Simulation summary

a mean-field microkinetic model on optB88-vdW//rev-vdW-DF2 (worse than guessing on published processes) run on two-step thermal ALD of Ru on Ru(0001), with a RuF₅ dose followed by a 1,3-cyclohexadiene dose, doses: 10 Pa for 2 s then 100 Pa for 10 s, with 5 s purges, chd: 1,3-cyclohexadiene (remark: this model missed its lab check; no growth of Ru, with solid C favoured; that may be false, as this functional puts deposition too far uphill) finished: net Ru growth per cycle at 200 °C = 0.00 atoms/nm²